Simulation summary

| crystal | case | functional | remark | net Ir GPC at 100 °C [atoms/nm²] | net Ir GPC at 200 °C [atoms/nm²] |
|---|---|---|---|---|---|
| AB-type thermal ALD of Ir on the Ir(111) surface (A = Ir(hfac)(CO)2, B = B2H6) | doses: 10 Pa for 2 s then 100 Pa for 10 s, with 5 s purges, hfac: hexafluoroacetylacetonate | a mean-field microkinetic model on rev-vdW-DF2 (worse than guessing on published processes) | this model missed its lab check; the model has no sink for the precursor's carbon, so any that stays limits growth; saturation is unsure, as dense layers rebuild the surface; no growth of Ir, with solid B6O favoured; that may be false, as this functional puts deposition too far uphill | 0.00 | 0.00 |